| Formula | Symmetry | System | Method | Remark | Result |
|---|---|---|---|---|---|
| AuAsTe4 | C2/m | at 3 GPa | PBEsol | - | mean density of states in a window of roughly ±0.2 eV centred on E_F 0.454 states/eV per atom |
| Ag4 Ca1 Pd1 | F-43m, no. 216 | +0.5% biaxial strain in the (111) plane | LDA | - | mean density of states in a window of roughly ±0.2 eV centred on E_F 0.271 states/eV per atom |
| Au1 Ga1 Zr2 | I4/mmm, no. 139 | - | SCAN+rVV10 | - | mean density of states in a window of roughly ±0.2 eV centred on E_F 0.797 states/eV per atom; average v_F 4.581 10⁵ m/s |
| IrO2 | P42/mnm | -1.5% uniaxial strain along [001] | HSE06 | - | mean density of states in a window of roughly ±0.2 eV centred on E_F 0.383 states/eV per atom |
| SrSi2 | P63mc | on the lattice of BaSi2 | SOGGA | - | mean density of states in a window of roughly ±0.2 eV centred on E_F 0.166 states/eV per atom |
| Ba2Y2LiAg3 | I4mm | -1.5% uniaxial strain along [001], other dimensions held | LAK | - | mean density of states in a window of roughly ±0.2 eV centred on E_F 0.860 states/eV per atom |
| YNi4Si | Cmmm | - | GAM | - | mean density of states in a window of roughly ±0.2 eV centred on E_F 0.630 states/eV per atom |
| Ca1 Ga1 Si1 Zn2 | I4mm, no. 107 | on the lattice of SrZn2GaSi | TM | - | mean density of states in a window of roughly ±0.2 eV centred on E_F 0.225 states/eV per atom |
| Ga1 Li2 | Cmcm, no. 63 | +2% uniaxial strain along [010], other dimensions held | LDA (VWN) | - | mean density of states in a window of roughly ±0.2 eV centred on E_F 0.241 states/eV per atom |
| Ge1 Hf2 N1 | P6_3/mmc, no. 194 | +2.4% biaxial strain in the (0001) plane | r²SCAN | - | mean density of states in a window of roughly ±0.2 eV centred on E_F 0.397 states/eV per atom; average in-plane stress (tensile positive) 5.125 GPa |
| NiCu3Ag2 | P-3m1 | - | LDA | - | mean density of states in a window of roughly ±0.2 eV centred on E_F 0.447 states/eV per atom |
| As1 Zr2 | P-62m, no. 189 | on the lattice of Ti2As | HSE06 | doubtful: the average over energy may be far from the value at the Fermi level itself, and can even change the other way | mean density of states in a window of roughly ±0.2 eV centred on E_F 0.360 states/eV per atom |
| Sr2Fe2OSe2F2 | I4/mmm | at 12 GPa | r2SCAN-L | - | mean density of states in a window of roughly ±0.2 eV centred on E_F 0.405 states/eV per atom; spin polarization near the Fermi level 31.09 %; largest single-site spin moment (m_max) 3.223 μ_B |
| TaNb3CN | Imm2 | - | OFR2 | - | mean density of states in a window of roughly ±0.2 eV centred on E_F 0.777 states/eV per atom |
| Al2 C3 Ta1 | P-3m1, no. 164 | +2% biaxial strain in the (10-10) plane, other dimensions held | PBEsol | - | mean density of states in a window of roughly ±0.2 eV centred on E_F 0.298 states/eV per atom; strain-induced change in total energy 13.20 meV/atom; average in-plane stress (tensile positive) 9.939 GPa |
| Al2 In3 Ti3 | P-62m, no. 189 | - | r2SCAN+SOC | - | mean density of states in a window of roughly ±0.2 eV centred on E_F 0.798 states/eV per atom |
| W3Ge4Si2 | C222 | - | LDA | - | mean density of states in a window of roughly ±0.2 eV centred on E_F 0.236 states/eV per atom |
| Sn1 Zr3 | Pmmn, no. 59 | - | PBEsol | - | mean density of states in a window of roughly ±0.2 eV centred on E_F 0.847 states/eV per atom |
| Cd1 In1 Pd1 Ru1 | F-43m, no. 216 | on the lattice of MgRuPdIn | HSE06 | - | mean density of states in a window of roughly ±0.2 eV centred on E_F 0.334 states/eV per atom; average v_F 6.624 10⁵ m/s |
| In1 La2 Si2 | Immm, no. 71 | - | r²SCAN | - | mean density of states in a window of roughly ±0.2 eV centred on E_F 0.571 states/eV per atom; unscreened plasma energy averaged over polarisation directions 3.397 eV; bulk resistivity × MFP, directional mean 21.34 10⁻¹⁶ Ω m² |
| Ag1 Ba2 | I4/mmm, no. 139 | - | rev-vdW-DF2 | - | mean density of states in a window of roughly ±0.2 eV centred on E_F 1.006 states/eV per atom; average v_F 3.868 10⁵ m/s; Voigt–Reuss–Hill shear modulus 9.85 GPa; E_Hill 24.62 GPa; C11 33.49 GPa; C12 9.63 GPa |
| Mo1 Sc1 V4 | F-43m, no. 216 | - | LDA | - | mean density of states in a window of roughly ±0.2 eV centred on E_F 1.769 states/eV per atom |
| Cu1 O4 Sr2 | I4/mmm, no. 139 | at 4 GPa | SCAN+rVV10 | - | mean density of states in a window of roughly ±0.2 eV centred on E_F 0.300 states/eV per atom |
| Fe2 Ni1 Pd3 | C2/m, no. 12 | - | SOGGA11 | - | mean density of states in a window of roughly ±0.2 eV centred on E_F 1.045 states/eV per atom; spin polarization near the Fermi level -70.02 %; largest single-site spin moment (m_max) 3.061 μ_B |